First-principles data

At the r2SCAN+rVV10 level, CaCl₂CsI in Cmcm, #63 (remark: or more) shows a hole mass in the heaviest direction of 50 mₑ. At the r²SCAN level, F₇In₂K in Cmmm, #65 shows a formation energy of -2.9 eV per atom. According to r²SCAN, Mg6HfAlB4 in P-6m2 has a width of the hyperbolic range of photon energy of 0.00 eV, a chroma C* of 5, a lightness L* of 91, a redness a* of 1, a yellowness b* of 5 and a least plasma energy over polarisations of 3.04 eV. At the r²SCAN level, AgF₄Na in C2/m, #12 shows a density of 4.24 g/cm³, an energy above competing phases of 18 meV/atom and a cohesive energy of 3.12 eV/atom. In experiments on AgF4Na (KBrF4 type, I4/mcm), the density is 4.23 g/cm³ (powder, X-ray density). At the GGA-PBEsol level, A15 Nb3Sn in Pm-3n shows a density of 9.08 g/cm³ and a states at Fermi level of 1.86 per eV per atom. In experiments on it, the density is 8.92 g/cm³ (Cr3Si type, from X-ray cell, X-ray density). According to HSE, TlLaGeCl6 in P3 has a theoretical band gap of 4.2 eV. According to r²SCAN, Pt2ZrIn in Fm-3m has a magnetic moment of 0.0 μB per atom. At the r²SCAN level, Al₈Au in Cmmm, #65 shows a magnetic moment of 0.0 μB per atom. At the r²SCAN level, CoGaRh₂ in Fm-3m, #225 shows a volume of 13 Å³ per atom. At the r2SCAN+U level, BaCoO₆Si₂ in Pmmm, #47 shows a formation energy of -2.3 eV per atom. According to r2SCAN, for the best-conducting or the mean polarisation, AsLi₂Rh in F-43m, #216 (remark: above a zero of ε1 at 3.22 eV that is too damped to count) has an energy of the lowest plasmon for the best-conducting or the mean polarisation of 16.44 eV. At the phonons alone in PBEsol, at 300 K level, Al₃SiTh₃ in Imm2, #44 shows a mean free path of electrons at 300 K of 5.3 nm. According to r2SCAN+rVV10, Br₂Sr₇Tl₆ in Cmmm, #65 has a magnetic moment of 0.0 μB per atom. At the r²SCAN level, AlKTe₂ in C2/c, #15 shows a density of 3.70 g/cm³, an energy above competing phases of -73 meV/atom and a cohesive energy of 3.21 eV/atom. According to HSE, Li3BrF6 in Cm has a theoretical least direct gap of 5.33 eV, a density of 3.02 g/cm³ and an energy above competing phases of 61 meV/atom. At the anisotropic Eliashberg theory in PBEsol level, RhSn₂Y in Cmcm, #63 shows a superconducting temperature by anisotropic Eliashberg theory of 1.1 K.